Simulation summary

formula	symmetry	method	largest site-resolved magnetic moment [μ_B]	magnetisation μ_0M [T]	Fermi-level spin polarization magnitude [%]	E(lowest non-FM order) − E(FM) [meV per magnetic atom]
trigonal As2Mn3Ni3Sb	P3m1	DFT-r2SCAN	3.82	1.01	68	109